When BrNiSe (C2/m) is calculated with r2SCAN+rVV10, the density is 5.051 g/cm³, the mean distance to the nearest neighbour is 2.317 Å, the lattice constant a is 11.12 Å, the lattice constant b is 3.370 Å, the lattice constant c is 8.710 Å and the β of the conventional cell is 118.7 °.
When S2Se2Sn3Te2 (P3m1) (P3m1 order with 0% unlike pairs) is calculated with r2SCAN+D3(BJ), the density is 5.675 g/cm³, the mean distance to the nearest neighbour is 2.732 Å, the lattice constant a is 3.859 Å and the lattice constant c is 37.82 Å.
We ran DFT-r2SCAN on Cu4AlGa (Pmmm) and found that its density is 7.831 g/cm³, its mean distance to the nearest neighbour is 2.534 Å, its lattice constant a is 2.899 Å, its lattice constant b is 3.183 Å, its lattice constant c is 8.063 Å and its mean distance from the Cu site to its first shell of neighbours is 2.623 Å.
We ran DFT-r2SCAN on BePb2SnTe4 (P2/m) and found that its density is 7.199 g/cm³, its mean distance to the nearest neighbour is 2.941 Å, its lattice constant a is 7.513 Å, its lattice constant b is 4.430 Å, its lattice constant c is 7.691 Å and its β of the conventional cell is 108.5 °.
We ran DFT-r2SCAN on ordered Sn0.5Ge0.5Pb4 (Imm2) and found that its density is 7.822 g/cm³, its mean distance to the nearest neighbour is 2.915 Å, its lattice constant a is 4.782 Å, its lattice constant b is 4.798 Å, its lattice constant c is 34.22 Å and its mean distance from the Pb site to its 4 nearest neighbours is 2.963 Å.
We ran DFT-r2SCAN on Fe2OSc4 (I4/mmm) and found that its density is 4.125 g/cm³, its mean distance to the nearest neighbour is 2.356 Å, its lattice constant a is 4.212 Å, its lattice constant c is 13.96 Å and its mean distance from the Fe site to its 9 nearest neighbours is 2.898 Å.
When Cu3Ga2Pt3 (Pmmm) is calculated with DFT-r2SCAN, the density is 13.97 g/cm³, the mean distance to the nearest neighbour is 2.628 Å, the lattice constant a is 3.879 Å, the lattice constant b is 3.915 Å, the lattice constant c is 7.163 Å and the mean distance from the Pt site to its 12 nearest neighbours is 2.686 Å.
We ran DFT-r2SCAN on ordered Ga0.625Al0.375Sb0.625As0.375 (Pm) and found that its density is 4.845 g/cm³, its mean distance to the nearest neighbour is 2.544 Å, its lattice constant a is 8.535 Å, its lattice constant b is 4.236 Å, its lattice constant c is 11.98 Å and its β of the conventional cell is 90.45 °.
When At2Mg (I-42d) is calculated with DFT-HSE06, the density is 5.102 g/cm³, the mean distance to the nearest neighbour is 2.843 Å, the lattice constant a is 6.910 Å, the lattice constant c is 12.11 Å and the mean distance from the Mg site to its 4 nearest neighbours is 2.843 Å.
When Au4SnGeSb2 (Imma) (Imma order with 46% unlike pairs) is calculated with DFT-r2SCAN, the density is 11.46 g/cm³, the mean distance to the nearest neighbour is 2.758 Å, the lattice constant a is 7.865 Å, the lattice constant b is 8.041 Å and the lattice constant c is 11.21 Å.
When elpasolite AgBiBr6Cs2 (-1.2% biaxial strain in the (001) plane) is calculated with DFT-PBEsol, the density is 5.114 g/cm³, the mean distance to the nearest neighbour is 2.976 Å, the shortest distance from Ag to its first shell of neighbours is 2.704 Å, the longest distance from Ag to its first shell of neighbours is 2.800 Å and the strain normal to the (001) plane is 0.930 %.
When CuFeHf3 (Fmmm) is calculated with DFT-r2SCAN, the density is 12.28 g/cm³, the mean distance to the nearest neighbour is 2.523 Å, the lattice constant a is 5.611 Å, the lattice constant b is 8.760 Å and the mean distance from the Hf site to its first shell of neighbours is 2.955 Å.